First-principles data

| compound | system | theory | remark | Bader charge of Ir (ground state) [e] | Bader charge of Ir (with the core hole, counting its charge) [e] |
|---|---|---|---|---|---|
| clean Ir(111) surface | surface Ir atom (bonded to H and 9 Ir, and to C of the adsorbate; level with the adsorbate-free surface's top heavy atom) beside reacted BMe3 (split into C2H6B (on Ir) and CH3 (on Ir)), surface coverage 0.98 nm⁻² | r2SCAN on r2SCAN+rVV10 geometries | other products may be lower | 0.02 | -0.14 |